Calculated properties

| formula | space group | system | theory | remark | result |
|---|---|---|---|---|---|
| hydrogen-terminated Si-face 4H-SiC(0001) surface (one H on each surface Si) | - | band of the symmetric Hf-N stretch of N bonded to two C and Hf (mixed with the rock of CH3 bonded to N; symmetric N-C stretch of CH3 bonded to N; one mode per cell) at the reacting site after the step Si-H* + Hf(NMe2)4 → Si-Hf(NMe2)3* + HNMe2, 1.0 nm² per periodic cell | DFT-PBEsol | the product may have lower forms | harmonic wavenumber 529 cm-1 |
| GaN(10-10), with one NH2 on each top Ga and one H on each top N | - | band of the bend of NH bonded to three Ga (the higher in wavenumber of 2 such; one mode per cell) at the reacting site before the step N-H* + HfCl4 → N-HfCl3* + HCl, 1.0 nm² cell | rev-vdW-DF2 | - | harmonic wavenumber 1025 cm-1 |
| OH-terminated α-cristobalite SiO2(101) with 4.9 single Si-OH groups per nm² | - | band of the Hf-Cl stretch of Cl bonded to Hf (one mode per cell) at the reacting site after the step O-HfCl3* + H2 → O-HfHCl2* + HCl (earlier: HfCl4 binds at O-H and loses Cl as HCl), 1.6 nm² per periodic cell | r2SCAN+rVV10 | such values missed their lab check in r2SCAN+rVV10; the product may have lower forms | harmonic wavenumber 381 cm-1; harmonic wavenumber with D in place of H 378 cm-1 |
| ZB GaAs | - | vacancy–H defect pair (V_Ga–H_i), charge -2, C3v symmetry, local vibrational mode: the 2nd highest of 2, a bend or wag of H across its bond to As, 2-fold degenerate | DFT-r2SCAN | - | harmonic wavenumber 529 cm-1; harmonic wavenumber (64-site cell, one k-point) 537 cm-1; harmonic wavenumber (D in place of the defect's H) 383 cm-1 |
| amorphous InGaZnO4 with 6.9 OH per nm² | - | band of the Ga-O stretch of O bonded to Ga and W (one mode per cell) at the reacting site after the step O-H* + WF6 → O-WF5* + HF, 1.2 nm² cell | rev-vdW-DF2 | such values missed their lab check in r2SCAN+rVV10; one small patch, and a learned potential made the glass; the product may have lower forms; less sure, as it couples to atoms that were held | harmonic wavenumber 435 cm-1 |
| adsorbate-free Ge(100) with tilted dimers in a p(2×2) arrangement | - | band of the twist of CH2 bonded to C and N (mixed with the rock of CH3 bonded to C; 4 modes per cell) at the reacting site after the step Hf(NEtMe)4 → Hf(NEtMe)3* + NEtMe*, 1.3 nm² per periodic cell | rev-vdW-DF2 | the product may have lower forms | harmonic wavenumber (intensity-weighted mean) 1277 cm-1 |
| sphalerite ZnTe | - | vacancy–H defect pair (V_Zn–H_i), charge -1, C3v symmetry, local vibrational mode: the 2nd highest of 2, a bend or wag of H across its bond to Te, 2-fold degenerate | PBEsol at r2SCAN's lattice | - | harmonic wavenumber (64-site cell, one k-point) 401 cm-1 |
| β-Si3N4(0001) with 6.0 NH2/nm² and 6.0 NH/nm² | - | band of the antisymmetric Si-N stretch of NH bonded to two Si (2 modes per cell) at the reacting site before the step N-H* + HfBr4 → N-HfBr3* + HBr, 1.5 nm² per periodic cell | rev-vdW-DF2 | such values missed their lab check in r2SCAN+rVV10; less sure, as it couples to atoms that were held | harmonic wavenumber (intensity-weighted mean) 925 cm-1 |
| pristine Ir(111) | - | band of the antisymmetric deformation of CH3 bonded to Pt (mixed with the antisymmetric deformation of CH3 bonded to C; antisymmetric deformation of CH3 bonded to Ir; 5 modes per cell) at the reacting site after the step Pt(MeCp)Me3 → Pt(MeCp)Me2* + Me*, 1.0 nm² per periodic cell | r2SCAN+rVV10 | such values missed their lab check in r2SCAN+rVV10; other bonds also changed, which the equation doesn't show; the product may have lower forms | harmonic wavenumber (intensity-weighted mean) 1445 cm-1; harmonic wavenumber with D in place of H 1052 cm-1 |
| pristine Mo(110) | - | band of the skeletal bend at CH bonded to two C and two Mo (mixed with the skeletal bend at C bonded to two C, Mo and N; the higher in wavenumber of 2 such; one mode per cell) at the reacting site after the step aniline → NHPh* + H* (aniline dissociates at a bond to H), 1.1 nm² per periodic cell | DFT-PBEsol | such values missed their lab check in r2SCAN+rVV10; the product may have lower forms | harmonic wavenumber 542 cm-1 |
| TiN(111), with a full layer of F in the places of the next N | - | band of the symmetric Ti-F stretch of F bonded to three Ti (mixed with the motion of the slab's own bonds; the lower in wavenumber of 2 such; 11 modes per cell), 0.9 nm² per periodic cell | r2SCAN+rVV10 | such values missed their lab check in r2SCAN+rVV10; an idealized termination; less sure, as it couples to atoms that were held | harmonic wavenumber (intensity-weighted mean) 431 cm-1 |
| zinc-blende InP | F-43m | Mg on In's site next to Si on In's site, charge 0, Cs symmetry, local vibrational mode: the 2nd highest of 12 found about its light atoms | HSE06 at r2SCAN's lattice | further local modes may be missing | harmonic wavenumber (64-site cell, one k-point) 417 cm-1 |
| pristine Ru(0001) | - | band of the rock of CH3 bonded to N (the 2nd highest in wavenumber of 3 such; one mode per cell) at the reacting site after the step SiMe3* → SiMe2* + Me* (earlier: SiMe3(NMe2) dissociates at its bond to NMe2), 1.0 nm² per periodic cell | DFT-PBEsol | such values missed their lab check in r2SCAN+rVV10; the product may have lower forms | harmonic wavenumber 1062 cm-1 |
| adsorbate-free bixbyite-structure In2O3(111) | - | band of the skeletal bend at Mo bonded to Cl and three O (mixed with the skeletal bend at In bonded to six O; one mode per cell) at the reacting site after the step MoO2Cl2 → MoO2Cl* + Cl*, 1.8 nm² per periodic cell | DFT-PBEsol | such values missed their lab check in r2SCAN+rVV10; other bonds also changed, which the equation doesn't show; the product may have lower forms | harmonic wavenumber 322 cm-1 |
| clean (2 × 1) Si(001) surface | - | band of the antisymmetric Si-C stretch of C bonded to four Si (the higher in wavenumber of 2 such; one mode per cell) at the reacting site after the step Si2H6(g) → Si2H5* + H* (at the two atoms of one dimer (bare Si and bare C)), 2.4 nm² per periodic cell | r2SCAN+rVV10 | the product may have lower forms; less sure, as it couples to atoms that were held | harmonic wavenumber 636 cm-1 |
| hydroxyl-covered (0001) face of alpha-Al2O3 with 15.3 bridged OH groups/nm² | - | band of the antisymmetric deformation of SiH3 bonded to O (mixed with the O-Si stretch of SiH3 bonded to O; 2 modes per cell) at the reacting site after the step O-H* + SiH3(NSi2H6) → O-SiH3* + disilazane, 1.4 nm² per periodic cell | DFT-PBEsol | such values missed their lab check in r2SCAN+rVV10; the product may have lower forms | harmonic wavenumber (intensity-weighted mean) 902 cm-1 |